Task: estimate the DFT-r2SCAN result for the (102) surface of ZrCuSiAs-type LaZnAsO (P4/nmm) (ending in ZnO over As).
Answer: surface energy σ 0.67 J/m²

Q: What does DFT-r2SCAN give for the (001) TaRh2 surface (#62) (Rh-terminated, with Ta beneath)?
A: The surface energy σ is 2.41 J/m².

Task: estimate the DFT-r2SCAN result for the (001) Y6P2TeSe3 surface (#12) (terminated by half a plane of Te, with Y beneath).
Answer: surface energy σ 0.89 J/m²

Q: What does DFT-r2SCAN give for the (0001) surface of Y6IrO12 (R-3) (ending in 3 O over 3 O and 3 Y)?
A: The surface energy σ is 0.91 J/m².

Q: What does DFT-r2SCAN give for the (001) KZn(HPO4)(H2PO4)·H2O surface (#2) (H-terminated, with H2O2 beneath)?
A: The surface energy σ is 0.25 J/m².

Q: What does DFT-r2SCAN give for the (100) Sm9Ga4 surface (#87) (terminated by half a plane of Sm, with Sm and SmGa beneath)?
A: The surface energy σ is 1.06 J/m².

Task: estimate the r2SCAN+rVV10 result for the (001) Cu2GaAlTe4 surface (#121) (terminated by half a plane of Cu, with 2 Te beneath).
Answer: surface energy σ 0.49 J/m²

Q: What does r2SCAN+rVV10 give for the (10-1) facet of patrónite (VS4) (terminated by S (out of 3 S), with 2 S (out of 3 S) and S beneath)?
A: The surface energy σ is 0.18 J/m².

Q: What does DFT-r2SCAN give for the (100) CsCl-type YbPd surface (terminated by half a plane of Pd, with Yb beneath)?
A: The surface energy σ is 1.43 J/m².

Task: estimate the r2SCAN+U result for the (001) facet of BaMnO(BO3) (#62) (O-terminated, with B, 2 O, Ba and O beneath).
Answer: surface energy σ 0.80 J/m²

Task: estimate the r2SCAN+rVV10 result for the (010) In2Se5 surface (#9) (Se-terminated, with Se and Se beneath).
Answer: surface energy σ 0.36 J/m²

Q: What does DFT-r2SCAN give for the (0001) TbH3 surface (#165) (terminated by 3 H, with H beneath)?
A: The surface energy σ is 0.61 J/m².

Q: What does DFT-r2SCAN give for the (100) B-type Sc2O3 surface (terminated by half a plane of O, with ScO beneath)?
A: The surface energy σ is 1.20 J/m².

Task: estimate the DFT-r2SCAN result for the (100) surface of Na2LiBe2F7 (P-421m) (ending in F over Na).
Answer: surface energy σ 0.56 J/m²

Q: What does DFT-r2SCAN give for the (021) GdBiO4 surface (#15) (terminated by half a plane of O, with O, half a plane of O and O beneath)?
A: The surface energy σ is 0.82 J/m².

Task: estimate the DFT-r2SCAN result for the (001) CaCo2As2 surface (#139) (terminated by half a plane of Ca, with As beneath).
Answer: surface energy σ 0.84 J/m²

Task: estimate the r2SCAN+rVV10 result for the (110) MgBeTe2 surface (#122) (Te-terminated, with MgBe beneath).
Answer: surface energy σ 0.50 J/m²

Task: estimate the r2SCAN+rVV10 result for the (10-10) surface of hexagonal Ge2Sb2Te5 (P-3m1) (ending in Te (out of SbTe2) over SbTe (out of SbTe2) and Ge2Te).
Answer: surface energy σ 0.41 J/m²

Q: What does DFT-r2SCAN give for the (001) Hf2Nb2C3 surface (#12) (Nb-terminated, with C beneath)?
A: The surface energy σ is 2.40 J/m².

Task: estimate the DFT-r2SCAN result for the (100) La3Pd4Si4 surface (#71) (La3Pd4Si4-terminated, with La3Pd4Si4 beneath).
Answer: surface energy σ 1.38 J/m²

Task: estimate the r2SCAN+rVV10 result for the (100) surface of NaErCl4 (P2/c) (ending in half a plane of Na over Cl).
Answer: surface energy σ 0.29 J/m²

Task: estimate the DFT-r2SCAN result for the (110) ZrCr2 surface (#141) (terminated by half a plane of Cr, with Zr beneath).
Answer: surface energy σ 2.05 J/m²

Task: estimate the DFT-r2SCAN result for the (10-11) Pt3CuAg2 surface (#164) (terminated by half a plane of Pt, with Ag, Pt and Cu beneath).
Answer: surface energy σ 1.52 J/m²

Q: What does DFT-r2SCAN give for the (100) surface of FeTe2 (Pa-3) (ending in half a plane of Fe over Te)?
A: The surface energy σ is 0.42 J/m².

Task: estimate the DFT-r2SCAN result for the (0001) Na2Nb2(P2O7)3 surface (#176) (terminated by half a plane of Na, with Nb beneath).
Answer: surface energy σ 1.11 J/m²

Q: What does r2SCAN+rVV10 give for the (131) SrAl2SiS6 surface (#15) (S-terminated, with Sr beneath)?
A: The surface energy σ is 0.55 J/m².

Q: What does r2SCAN+rVV10 give for the (101) InF surface (#129) (F-terminated, with In beneath)?
A: The surface energy σ is 0.34 J/m².

Q: What does r2SCAN+rVV10 give for the (10-11) SrCa2Bi2 surface (#164) (Ca-terminated, with Bi beneath)?
A: The surface energy σ is 0.52 J/m².

Task: estimate the DFT-r2SCAN result for the (110) BaPt4Si4 surface (#87) (terminated by half a plane of Ba, with Pt beneath).
Answer: surface energy σ 1.11 J/m²

Task: estimate the DFT-r2SCAN result for the (110) surface of BiMg2VO6 (Cmcm) (ending in MgO over 2 O).
Answer: surface energy σ 0.92 J/m²

Q: What does DFT-r2SCAN give for the (310) Ba2CaMgAl2F14 surface (#15) (terminated by half a plane of F, with 3 F, half a plane of F and 2 F beneath)?
A: The surface energy σ is 0.48 J/m².

Task: estimate the r2SCAN+rVV10 result for the (110) vacancy-ordered double perovskite Cs2PtCl6 surface (#225) (terminated by 2 Cl, with Cs2PtCl2 beneath).
Answer: surface energy σ 0.23 J/m²